First-principles data

PbF2 (lead fluoride) in Fm-3m, #225
functional: HSE06+D3
ω_TO(Γ): 104 cm⁻¹
expt.: zone-centre TO phonon = 102 cm⁻¹ (fluorite, infrared-active F1u mode)

pyrochlore neodymium zirconate
functional: r2SCAN
remark: the highest polar mode's
ω_TO(Γ): 497 cm⁻¹

cubic SrTiO3 in Pm-3m
functional: revPBE
remark: the highest polar mode's
ω_TO(Γ): 495 cm⁻¹

orthorhombic yttrium orthoferrite
functional: r²SCAN+D3
remark: the highest polar mode's
ω_TO(Γ): 551 cm⁻¹

ZrS3 (zirconium trisulfide) in P21/m, #11
functional: RPBE
remark: the highest polar mode's
ω_TO(Γ): 524 cm⁻¹

B2 thallium bromide
functional: r²SCAN+D4
ω_TO(Γ): 34.6 cm⁻¹
expt.: zone-centre TO phonon = 43 cm⁻¹ (table mostly at 300 K)

zinc aluminate spinel
functional: BLYP
remark: the highest polar mode's
ω_TO(Γ): 606 cm⁻¹

rocksalt manganese(II) oxide
functional: PBE+U
ω_TO(Γ): 230 cm⁻¹
expt.: zone-centre TO phonon = 268 cm⁻¹ (298 K, infrared absorption)

B1 lead selenide
functional: HSE06
ω_TO(Γ): 28.5 cm⁻¹
expt.: zone-centre TO phonon = 5.5 meV (rock-salt)

B1 lanthanum monosulfide
functional: AM05
ω_TO(Γ): 264 cm⁻¹

zincblende boron phosphide
functional: revTPSS
ω_TO(Γ): 808 cm⁻¹
expt.: zone-centre TO phonon = 799 cm⁻¹ (zincblende)

powellite (calcium molybdate)
functional: r²SCAN+rVV10
remark: the highest polar mode's
ω_TO(Γ): 800 cm⁻¹